Simulation summary

| formula | symmetry | theory | result |
|---|---|---|---|
| Rb2SnSi3O9 | P63/m | r²SCAN shifted to the HSE06 gap | refractive index at 589 nm (across c) 1.62; refractive index at 589 nm (along c) 1.63 |
| ZnN2H6Se4 | P2_1, No. 4 | r²SCAN+rVV10 shifted to the HSE06 gap | refractive index at 589 nm (at 26° from c) 2.36; refractive index at 589 nm (along b) 2.74; refractive index at 589 nm (at 49° from a) 3.01 |
| Cs2S5 | P2_12_12_1, No. 19 | r²SCAN+rVV10 shifted to the HSE06 gap | refractive index at 589 nm (along a) 2.26; refractive index at 589 nm (along b) 2.12; refractive index at 589 nm (along c) 2.11 |
| ThAg2Rb2Te4 | C2/m, No. 12 | r²SCAN+rVV10 shifted to the HSE06 gap | refractive index at 589 nm (perpendicular to the ab plane) 2.87; refractive index at 589 nm (along a) 3.14; refractive index at 589 nm (along b) 3.17 |
| GaBiTl2O4 | Pmn2_1, No. 31 | r²SCAN+rVV10 shifted to the HSE06 gap | refractive index at 589 nm (along a) 2.63; refractive index at 589 nm (along b) 2.41; refractive index at 589 nm (along c) 2.46 |
| ScNaCl4 | Pbcn, No. 60 | r²SCAN+rVV10 shifted to the HSE06 gap | refractive index at 589 nm (along a) 1.78; refractive index at 589 nm (along b) 1.79; refractive index at 589 nm (along c) 1.78 |
| CoSO4 | Cmcm | r²SCAN+U shifted to the HSE06 gap | refractive index at 589 nm (along a) 1.72; refractive index at 589 nm (along b) 1.75; refractive index at 589 nm (along c) 1.74 |
| Ti2HfO6 | C2/m, No. 12 | r²SCAN shifted to the HSE06 gap | refractive index at 589 nm (along c) 2.19; refractive index at 589 nm (perpendicular to the bc plane) 2.28; refractive index at 589 nm (along b) 2.29 |
| CrGaCl2F | P4/mmm, No. 123 | r²SCAN+U shifted to the HSE06 gap | refractive index at 589 nm (across c) 2.20; refractive index at 589 nm (along c) 2.01 |
| AuKO2 | Cmcm, No. 63 | r²SCAN shifted to the HSE06 gap | refractive index at 589 nm (along a) 1.64; refractive index at 589 nm (along b) 2.00; refractive index at 589 nm (along c) 2.18 |
| MnFr2Po2 | Ibam, No. 72 | r²SCAN+rVV10 shifted to the HSE06 gap | refractive index at 589 nm (along a) 2.54; refractive index at 589 nm (along b) 2.55; refractive index at 589 nm (along c) 2.72 |
| Sn2Rb2SbAs | P3m1, No. 156 | r²SCAN+rVV10 shifted to the HSE06 gap | refractive index at 589 nm (across c) 4.24; refractive index at 589 nm (along c) 3.00 |
| MgSe2 | Pnnm, No. 58 | r²SCAN shifted to the HSE06 gap | refractive index at 589 nm (along a) 3.03; refractive index at 589 nm (along b) 2.65; refractive index at 589 nm (along c) 2.45 |
| MgSbF6 | R-3, No. 148 | r²SCAN shifted to the HSE06 gap | refractive index at 589 nm (across c) 1.06; refractive index at 589 nm (along c) 0.73 |
| C4H10N4Si | P21 | r²SCAN+rVV10 shifted to the HSE06 gap | refractive index at 589 nm (at 33° from c) 1.51; refractive index at 589 nm (along b) 1.64; refractive index at 589 nm (at 48° from a) 1.66 |
| Bi2ErNa3Se6 | C2/m, No. 12 | r²SCAN+rVV10 shifted to the HSE06 gap | refractive index at 589 nm (perpendicular to the ab plane) 2.97; refractive index at 589 nm (along a) 3.35; refractive index at 589 nm (along b) 3.36 |
| NdRbP4O12 | P2_1/c, No. 14 | r²SCAN shifted to the HSE06 gap | refractive index at 589 nm (at 61° from a) 1.61; refractive index at 589 nm (along b) 1.62; refractive index at 589 nm (at 26° from c) 1.62 |
| K3AsBr6 | P2_1/c, No. 14 | r²SCAN+rVV10 shifted to the HSE06 gap | refractive index at 589 nm (nearly perpendicular to the bc plane) 2.06; refractive index at 589 nm (at 5° from c) 2.06; refractive index at 589 nm (along b) 2.08 |
| AgGaP2Se6 | Pbca | r²SCAN+rVV10 shifted to the HSE06 gap | refractive index at 589 nm (along a) 2.74; refractive index at 589 nm (along b) 3.04; refractive index at 589 nm (along c) 2.83 |
| ZnTiNb2O8 | P2 | r²SCAN shifted to the HSE06 gap | refractive index at 589 nm (along b) 2.26; refractive index at 589 nm (at 36° from c) 2.38; refractive index at 589 nm (at 37° from a) 2.48 |
| Ac3CeCs3S8 | R-3m, No. 166 | r²SCAN+rVV10 shifted to the HSE06 gap | refractive index at 589 nm (across c) 2.23; refractive index at 589 nm (along c) 2.05 |
| YTmRb2Se4 | P2/m, No. 10 | r²SCAN+rVV10 shifted to the HSE06 gap | refractive index at 589 nm (perpendicular to the ab plane) 2.30; refractive index at 589 nm (along b) 2.44; refractive index at 589 nm (along a) 2.44 |
| SnZnAs2 | P-4m2, No. 115 | r²SCAN+rVV10 shifted to the HSE06 gap | refractive index at 589 nm (across c) 4.15; refractive index at 589 nm (along c) 4.40 |
| RuLiKBr6 | P312, No. 149 | r²SCAN+rVV10 shifted to the HSE06 gap | refractive index at 589 nm (across c) 2.41; refractive index at 589 nm (along c) 2.06 |